First-principles data

## SnSiGe2 (R3m, rhombohedral), (0001) in-plane biaxial strain of -3%, no out-of-plane cell relaxation
PET-MAD-S 1.6 (machine-learned potential) results
strain energy per atom: 22.11 meV atom⁻¹
average in-plane stress (tensile positive): -5.077 GPa

## Re2STe3 (P3m1)
rVV10 results
N(E) within ~0.2 eV of E_F: 1.105 states/eV per atom

## eta-AuSn4 (Ccce, orthorhombic), (001)-plane biaxial strain: -1.5%
DFT (PBEsol) results
N(E) within ~0.2 eV of E_F: 0.437 states/eV per atom
average in-plane stress (tensile positive): -1.670 GPa

## Ga3AlAs2Sb2 (R3m, rhombohedral), (0001)-plane biaxial strain: +1.5%
DFT (PBE) results
calculated band-gap energy: 0.00 eV